Calculated properties

1. SnSb<sub>3</sub> [I4/mmm, No. 139]: PBEsol polycrystalline shear wave velocity 1.979 km s⁻¹, θ<sub>D</sub> from elastic constants 215.7 K
2. PbPd<sub>7</sub> [Fm-3m, No. 225]: mBEEF cell volume per atom 15.6 Å3/atom
3. In<sub>2</sub>CaSiO<sub>6</sub> [Cc, No. 9], at a pressure of 6 GPa: PBEsol cell volume per atom 12.3 Å3/atom
4. GaAl<sub>3</sub>Au<sub>2</sub>Ti<sub>2</sub> [Fmmm, No. 69]: r²SCAN cell volume per atom 15.7 Å3/atom
5. AlLiCu<sub>4</sub> [C2/m, No. 12]: HISS (remark: doubtful: it relaxed to a cell whose proportions differ from the given one's by over 8%) calculated VBM–CBM gap 0.00 eV
6. AgPd<sub>2</sub>S<sub>4</sub> [P2/m, No. 10]: MACE-MPA-0 (machine-learned potential) B<sub>0</sub> 71 GPa
7. Bi<sub>2</sub>FeZr<sub>6</sub> [P-62m, No. 189]: PBEsol (remark: without LO-TO splitting) highest Γ-point phonon frequency 210 1/cm
8. Sn<sub>3</sub>Cu<sub>3</sub>Ag [I4mm, No. 107]: MACE-MPA-0 (machine-learned potential) B<sub>0</sub> 54 GPa
9. Cs2KRbMg2Cd2Sb4 [Fmm2], +2.4% uniaxial strain along [100]: PET-OMAD-S (machine-learned potential) cell volume per atom 34.2 Å3/atom
10. TiS<sub>2</sub>O<sub>6</sub> [P-3m1, No. 164]: PBEsol+DMFT max. long-lived d moment (PM state) 0.000 Bohr magnetons, largest unscreened (instantaneous) d-shell local moment 1.190 Bohr magnetons
11. Ca<sub>3</sub>GeO<sub>5</sub> [P-43m, No. 215], -1.5% (001) biaxial strain: PBEsol energy difference ΔE with respect to the unstrained lattice 1.976 meV atom⁻¹, average in-plane stress (tensile positive) -1.394 GPa
12. YMg<sub>3</sub>Te<sub>4</sub> [Cmmm, No. 65]: PET-MAD-S 1.6 (machine-learned potential) cell volume per atom 27.7 Å3/atom